DFT results

According to DFT-r2SCAN, tetragonal GaZn₂NaTe₄ (space group I4̄) has a net magnetization of 0.0 μ_B/atom.
According to DFT-r2SCAN, a (011)-oriented orthorhombic Pd₅Sr₂Sb₃ surface (space group Ibam) has a surface energy σ of 0.8 J m-2.
At the DFT-r2SCAN level, a (001)-oriented FeB-type hafnium monosilicide surface shows a surface energy σ of 2.0 J m-2.
According to DFT-r2SCAN, trigonal Ta₂ScO₆ (space group P321) has an rms electron velocity at the Fermi level of 1.37 10⁵ m/s, an a-axis plasma energy ħω_p of 0.95 eV, an unscreened plasma frequency along b of 0.95 eV and an unscreened plasma frequency along c of 1.51 eV.
According to DFT-PBEsol, cubic InPdLi₂ (space group F4̄3m) (wavelength: 532, thickness: 10) has a lowest of the three principal plasma energies of 7.22 eV, a ratio of the second-largest to the largest principal plasma energy of 1, a R at 532 nm of 74 %, a −ε′/ε″ (532 nm) of 2.08, a lightness index L* of 90 and a CIELAB a* of 1.
According to r2SCAN+rVV10, a (113)-oriented tetragonal In₂SbAs surface (space group P4̄m2) has a surface energy σ of 0.7 J m-2.
According to DFT-r2SCAN, a (112)-oriented tetragonal AuMn surface (space group P4/mmm) has a surface energy σ of 1.3 J m-2.
According to DFT-r2SCAN, Mn5Ni8Sn3 (space group Pm-3m) has a site magnetic moment (max.) of 3.96 μB, a magnetisation μ0M of 1.26 T, a Fermi-level spin polarization magnitude of 43 % and an energy by which FM order is favored over the best competing order of 40 meV per magnetic atom.
At the r2SCAN with the coupling to phonons level, orthorhombic In₅Mg₆Sr₃ (space group Immm) shows a Sommerfeld coefficient γ (r2SCAN, SOC-corrected where applicable) of 28.46 mJ/(mol K²).
At the r2SCAN with independent particles and r2SCANh's gap, where absorption reaches 1 per μm level, monoclinic HgCu₂SiTeS₃ (space group Cm) (gap: own, wavelength: 589, thickness: 500) (remark: by direct transitions alone, 0.11 eV above the indirect gap) shows an E(α = 1 μm⁻¹) of 1.25 eV.
At the DFT-r2SCAN level, CoIn6O12 (space group R-3) shows a site magnetic moment (max.) of 1.71 μB, a magnetisation μ0M of 0.16 T and an energy by which FM order is favored over the best competing order of 8 meV per magnetic atom.
According to r2SCAN+rVV10, tetragonal AlZn₂AgSe₄ (space group I4̄) has a cell volume per atom of 23 Å^3/atom.